- Hg2SSe (space group I-42d), (110) surface, 10.6 Å film: TASK theoretical bandgap energy 1.04 eV
- Co₃NiO₈ (space group R3̄m, no. 166), neutral Ni_Co, 24-atom supercell, elemental reference states: r2SCAN (remark: doubtful: it includes the strain energy of another functional's geometry) E_f 0.15 eV
- ordered Ca₄Mg₁.₅Zn₁.₅ (space group Amm2, no. 38): MACE-MPA-0 (machine-learned potential) enthalpy of formation -0.11 eV/atom
- Sr2AgAl (space group P21/m), (010) surface, 4.7 Å film: HSE12s theoretical bandgap energy 0.00 eV
- Mo4S7Te (space group Cm), neutral S vacancy (site 4 of 7), 24-atom cell: HSE06+D3(BJ) theoretical maximum gap around the Fermi energy 0.442 eV, theoretical occupied-unoccupied gap 0.442 eV
- Na₂ScSbS₄ (space group P2/m, no. 10): PET-OMat-S+D3(BJ) (machine-learned potential) enthalpy of formation -1.34 eV/atom
- Sc8Te (space group P-62m), (10-10) surface, 21.7 Å film: r2SCAN theoretical bandgap energy 0.00 eV
- Mg2Pb2S3Se (space group Pm), neutral Cu interstitial, 32-atom cell: r²SCAN+SOC theoretical maximum gap around the Fermi energy 0.827 eV, theoretical occupied-unoccupied gap 0.000 eV
- Ruddlesden-Popper Ba₂ZrO₄, Ce_Zr, substitution level 1/5: PBEsol unit-cell edge length a 4.225 Å, unit-cell edge length c 13.30 Å, ⟨dNN⟩ (dopant site, 6-fold coordination) 2.208 Å, per-atom volume change ΔV/V0 2.395 %
- Al5GaP5As (space group P1): PET-OMAD-S (machine-learned potential) Voigt–Reuss–Hill shear modulus 41.61 GPa, polycrystalline Young's modulus (Hill) 106.2 GPa, highest zone-center phonon frequency of the computed cell 430.6 cm⁻¹, ΔH_mix relative to Ga₆P₅As (C2) and Al₆P₅As (C2) 3.457 meV per atom, νH 0.276, empirical-model Hv 6.282 GPa
- Co₂PtPdSi₂ (space group P4mm, no. 99): PET-OMat-S (machine-learned potential) elastic stiffness constant C44 52.62 GPa, νH 0.349
- HfZrGe₂As₂ (space group P4mm, no. 99), neutral V_As (5-fold site), simulation box of 24 atoms: PBEsol density of states N(E) averaged over approximately EF ± 0.4 eV 0.394 states/eV per atom
- orthorhombic MgSiO₃ perovskite, C_O (4-fold site), substitution level 1/24: r2SCAN theoretical occupied-unoccupied gap 2.153 eV
- K2TaNbO6 (space group Imm2), neutral O vacancy (site 2 of 3), 30-atom cell: HSE06 theoretical maximum gap around the Fermi energy 2.935 eV, theoretical occupied-unoccupied gap 0.000 eV [measured: undoped KTa0.5Nb0.5O3 (alloy): band gap 3.6 eV]
- In₃Ga₃N₄As₂ (space group Cm, no. 8): r²SCAN+D4 density of states N(E) averaged over approximately EF ± 0.4 eV 0.067 states/eV per atom
- Na₂CdTiO₄ (space group I4̄, no. 82), N_O, substitution level 1/16: PBEsol total magnetization of the cell 1 Bohr magnetons, largest single-site spin moment (m_max) 0.627 Bohr magnetons
- MoPt₂Si₃ (space group Pmc2₁, no. 26), Ag_Pt (10-fold site), substitution level 1/8: optPBE-vdW density of states N(E) averaged over approximately EF ± 0.4 eV 0.257 states/eV per atom
- CsHgInCl₆ (space group P312, no. 149), (112̄0) surface plane, 13.5 Å thick layer: r2SCAN CBM depth below vacuum 4.23 eV
- Hf₂GaC (space group R3m, no. 160), Sn_Ga, substitution level 1/7: r²SCAN+SOC (remark: doubtful: it includes the strain energy of another functional's geometry) substitutional energy -0.15 eV
- Pb₂SnSTe₂ (space group P3̄m1, no. 164), (112̄0) surface plane, 4.4 Å thick layer: SG4 CBM depth below vacuum 3.24 eV
- Mg3Pd3Ga2 (space group Cmcm), (110) surface, 7.7 Å film: HSE06 (remark: doubtful: it includes the strain energy of another functional's geometry) surface energy per unit area 1.07 J/m^2
- Sr₂AgCu₃As₄ (space group P4̄m2, no. 115), neutral V_Cu (4-fold site), simulation box of 30 atoms: HSE06 density of states N(E) averaged over approximately EF ± 0.4 eV 0.310 states/eV per atom
- ThTl₂Au₂Te₄ (space group C2/m, no. 12), Zn_Tl, substitution level 1/8: PET-MAD-S 1.6 (machine-learned potential) substitutional energy 1.14 eV
- PtZn3 (space group Pmmn), (100) surface, 4.4 Å film: r2SCAN surface energy per unit area 1.10 J/m^2
- MnFeAs (space group F4̄3m, no. 216), (110) surface plane, 5.7 Å thick layer: PBEsol (remark: doubtful) net magnetic moment μ 0.62 μ_B/atom
- Na2AgAuTe2 (space group P-6m2), (11-20) surface, 9.3 Å film: r2SCAN mean distance to the closest neighbouring atom 2.764 Å, z_max − z_min of the slab's atomic positions 8.170 Å, shortest nearest-neighbor distance 2.589 Å
- PdNi5Se8 (space group I-4m2), neutral Se-on-Ni antisite (6-fold site), 28-atom cell: r2SCAN average outward displacement of the defect's nearest neighbors 0.196 Å, maximum host-atom displacement 0.211 Å
- ReSeTe, neutral Te-on-Se antisite (site 2 of 2) in a sheet, 36-atom cell: HSE12s+SOC theoretical maximum gap around the Fermi energy 1.451 eV, theoretical occupied-unoccupied gap 1.451 eV
- MnFe3Co2 (space group Cmmm), (010) surface, 11.9 Å film: PBEsol net magnetic moment μ 2.12 μ_B/atom
- Sc₃In₂AlN₆ (space group P3̄m1, no. 164), O_N (site 3 of 3), substitution level 1/18: r2SCAN theoretical maximum gap around the Fermi energy 1.958 eV, theoretical occupied-unoccupied gap 0.000 eV
- La2S3 (space group C2/m), (010) surface, 6.3 Å film: HSE06 surface energy per unit area 0.45 J/m^2
- Ga₂AlAsSb₂ (space group Cm, no. 8), Ge_Al, substitution level 1/6: HSE06 (remark: doubtful: it includes the strain energy of another functional's geometry) substitutional energy 1.65 eV